Q: What does optPBE-vdW give for FePd2Au in R-3m?
A: The atomic volume is 15.5 Å³/atom.

Task: estimate the PBEsol result for Ca2CdO3 in P-3m1.
Answer: density ρ 4.981 g/cm³, average distance from each atom to its closest neighbor 2.363 Å, cell length a 3.380 Å, c-axis lattice parameter 8.104 Å and avg. NN distance at the Cd site (6 neighbors) 2.377 Å